DFT results

crystal	space group	theory	remark	largest spin moment on one atom [μB]
Rb2MnH4	I4/mmm	BEEF-vdW	not the ground state; doubtful: it relaxed to a cell whose proportions differ from the given one's by over 8%	4.393